Computed values

## NbRu2Ni (space group P4/mmm)
HSEsol results
density of states N(E) averaged over approximately E$_F$ ± 0.4 eV: 0.565 states/eV per atom

## orthorhombic Ta$_5$GaB$_2$ (space group Fmmm, no. 69), C$_{B}$, site fraction 1/8
DFT-PBEsol results
density of states N(E) averaged over approximately E$_F$ ± 0.4 eV: 0.441 states/eV per atom

## orthorhombic La$_3$Cu$_4$P$_4$ (space group Immm, no. 71)
WC results
density of states N(E) averaged over approximately E$_F$ ± 0.4 eV: 0.386 states/eV per atom

## tetragonal HfIn$_2$ (space group I4$_1$/amd, no. 141)
r2SCAN+SOC results
density of states N(E) averaged over approximately E$_F$ ± 0.4 eV: 0.351 states/eV per atom

## trigonal InAl$_5$N$_5$As (space group P3m1, no. 156)
hybrid DFT (HSE06) results
density of states N(E) averaged over approximately E$_F$ ± 0.4 eV: 0.073 states/eV per atom

## orthorhombic Ga$_3$Al$_4$N$_3$As$_4$ (space group Imm2, no. 44), Si$_{As}$ (site 2 of 4), 25% Si-doped
DFT-PBEsol results
remark: doubtful
density of states N(E) averaged over approximately E$_F$ ± 0.4 eV: 0.188 states/eV per atom

## YCrPt6 (space group P4/mmm), Pd substituting for Pt (next to 8 Pt and 4 Y), 1 in 24
DFT-PBEsol results
density of states N(E) averaged over approximately E$_F$ ± 0.4 eV: 0.942 states/eV per atom
spin polarization near the Fermi level: 44.72 %
total magnetization of the cell: 8.811 Bohr magnetons
maximum spin magnetic moment on a single atom: 2.549 Bohr magnetons

## Y2CrMoCSi2 (space group Cm), W substituting for Cr, 1 in 4
BEEF-vdW results
density of states N(E) averaged over approximately E$_F$ ± 0.4 eV: 0.407 states/eV per atom

## tetragonal Ni$_9$Zn$_2$Sb (space group P4/mmm, no. 123), As$_{Sb}$, site fraction 1/4
r2SCAN+rVV10 results
density of states N(E) averaged over approximately E$_F$ ± 0.4 eV: 0.745 states/eV per atom
spin polarization near the Fermi level: -46.29 %
total magnetization of the cell: 11.91 Bohr magnetons
maximum spin magnetic moment on a single atom: 0.538 Bohr magnetons

## orthorhombic Y$_2$RuNiGa$_4$ (space group Amm2, no. 38), La$_{Y}$ (next to 10 Ga and 3 Ni), site fraction 1/8
hybrid DFT (HSE06) results
density of states N(E) averaged over approximately E$_F$ ± 0.4 eV: 0.468 states/eV per atom

## monoclinic FeNi$_3$P$_2$ (space group C2/c, no. 15), P$_{Ni}^{0}$ (12-fold site), 24-atom supercell
DFT-PBEsol results
density of states N(E) averaged over approximately E$_F$ ± 0.4 eV: 0.514 states/eV per atom

## monoclinic ordered Hf$_{0.5}$Ti$_{0.5}$WSi$_2$ (space group Pm, no. 6), Ta$_{Ti}$, site fraction 1/4
r2SCAN+SOC results
density of states N(E) averaged over approximately E$_F$ ± 0.4 eV: 0.354 states/eV per atom

## tetragonal ordered Ta$_{0.2}$Nb$_{0.8}$Mo (space group P4/mmm, no. 123), Nb$_{Ta}^{0}$, 40-atom supercell
r2SCAN+SOC results
density of states N(E) averaged over approximately E$_F$ ± 0.4 eV: 0.701 states/eV per atom

## tetragonal Y$_5$BSe$_4$ (space group I4/m, no. 87), Se$_{B}^{0}$, 40-atom supercell
optB88-vdW results
density of states N(E) averaged over approximately E$_F$ ± 0.4 eV: 0.382 states/eV per atom

## trigonal FeAg$_3$C$_6$N$_6$ (space group P$\bar{3}$1m, no. 162), P$_{C}$, site fraction 1/12
vdW-DF2 results
density of states N(E) averaged over approximately E$_F$ ± 0.4 eV: 0.295 states/eV per atom
spin polarization near the Fermi level: -34.58 %
total magnetization of the cell: 0.998 Bohr magnetons
maximum spin magnetic moment on a single atom: 0.717 Bohr magnetons

## TaMoSe3Te (space group Cm)
r2SCAN+rVV10 results
density of states N(E) averaged over approximately E$_F$ ± 0.4 eV: 0.316 states/eV per atom

## cubic La$_3$CoSn (space group Pm$\bar{3}$m, no. 221), Ir$_{Co}$, site fraction 1/8
hybrid DFT (HSE06) results
density of states N(E) averaged over approximately E$_F$ ± 0.4 eV: 0.509 states/eV per atom

## tetragonal YAuBi$_2$ (space group P4/mmm, no. 123), In$_{Bi}$, site fraction 1/16
HISS results
density of states N(E) averaged over approximately E$_F$ ± 0.4 eV: 0.370 states/eV per atom

## hexagonal WAl$_5$ (space group P6$_3$22, no. 182), Hg$_{Al}$ (site 1 of 3), site fraction 1/30
DFT (r2SCAN) results
density of states N(E) averaged over approximately E$_F$ ± 0.4 eV: 0.198 states/eV per atom

## hexagonal Ti$_3$VC$_2$ (space group P6$_3$/mmc, no. 194)
HISS results
remark: doubtful: the cell's symmetry or starting geometry may have kept it from a lower structure
density of states N(E) averaged over approximately E$_F$ ± 0.4 eV: 0.405 states/eV per atom

## CsCl-type TiRu, Ni$_{Ru}$, site fraction 1/16
DFT-PBEsol results
density of states N(E) averaged over approximately E$_F$ ± 0.4 eV: 0.411 states/eV per atom

## SrNi2Zn3 (space group P6/mmm)
DFT-PBEsol results
density of states N(E) averaged over approximately E$_F$ ± 0.4 eV: 0.507 states/eV per atom

## trigonal Ti$_2$SiMoC$_4$ (space group P3m1, no. 156)
r2SCAN+rVV10 results
density of states N(E) averaged over approximately E$_F$ ± 0.4 eV: 0.372 states/eV per atom

## trigonal Sr$_3$TiAl$_2$O$_9$ (space group P$\bar{3}$m1, no. 164)
AM05+U results
density of states N(E) averaged over approximately E$_F$ ± 0.4 eV: 0.566 states/eV per atom